Simulation summary

With one-shot HSE06 on r2SCAN+rVV10 orbitals and geometries, we obtain for a free-standing (001) film of 4 cation layers cut from tetragonal (P42/nmc) HfO2 (indexed on a 3.6 × 3.6 × 5.2 Å cell, with 2 H2O taken up on each face per 25 Å² cell) (remark: not checked against measurements) an energy of the crystal that it was cut from relative to the bulk monoclinic (P21/c) phase of 155.5 meV per cation.

Calculations on a free-standing (101) slab of nonpolar orthorhombic (Pbcn) ZrO₂ with 12 cation layers (indexed with a = 5.0 Å, b = 5.6 Å, c = 5.2 Å, no adsorbates) with one-shot HSE06 on r2SCAN+rVV10 orbitals and geometries (remark: not checked against measurements) yield an energy of the crystal that it was cut from relative to the bulk monoclinic (P21/c) phase of 108.6 meV per cation.

Calculations on a free-standing (001) film of 2 cation layers cut from antipolar orthorhombic (Pbca) Hf0.5Zr0.5O2 (indexed on a 10.0 × 5.2 × 5.1 Å cell, Hf and Zr in alternate planes, bare) with PBEsol on r2SCAN+rVV10 geometries (remark: not checked against measurements) yield an energy of the crystal that it was cut from relative to the bulk monoclinic (P21/c) phase of 41.1 meV per cation.